Calculated properties

AlAs (110) on Y₂Si₂O₇ (110) was studied in r2SCAN+rVV10, where its W_sep equals 0.857 J/m², its closest atomic contact across the interface equals 1.86 Å and its potential step due to the interface dipole equals 1.28 eV.
Within DFT-r2SCAN, Cu/HfSiO₄ (remark: a learned potential made the glass; this method failed a lab check: effective work function on HfO₂) is found to have an effective work function of 4.50 eV.
Within r2SCAN+rVV10, CaI₂ (0001) on GaAs (110) is found to have a W_sep of 0.185 J/m², a closest atomic contact across the interface of 3.90 Å and a potential step due to the interface dipole of -0.190 eV.
the Ca (111)–VC (001) interface was studied in r2SCAN+rVV10, where its W_sep equals 1.89 J/m², its work of adhesion (capped at twice the metal surface energy) equals 1.12 J/m², its Young contact angle θ_Y equals 0 ° and its metal–substrate distance equals 2.27 Å.
Within r2SCAN+rVV10, Fddd TiSi2(111) on C2/c Bi2Se3O10(110) is found to have a closest atomic contact across the interface of 1.63 Å and a potential step due to the interface dipole of -0.0537 eV.
SrY₂O₄ (100) contacted by Ni (110), fit 3 was studied in r2SCAN+rVV10 with HSE06 band edges (remark: this method failed a lab check: a barrier's change between two metals on one substrate), where its Φ_Bn equals 2.38 eV and its Φ_Bp equals 2.92 eV.
monolayer Bi2Te3 on ZrC(100) was studied in r2SCAN+rVV10, where its unrelaxed work of adhesion equals 0.536 J/m², its interlayer spacing at the contact equals 3.05 Å, its WF of the contact equals 4.01 eV and its VL shift on addition of the two-dimensional layer equals 0.289 eV.
Within r2SCAN+rVV10 with HSE06 band edges, P63mc CdSe(10-10) on P42/mnm GeO2(100) is found to have a valence band offset of CdSe with respect to GeO₂ of 2.66 eV and a conduction band offset of CdSe with respect to GeO₂ of 0.368 eV.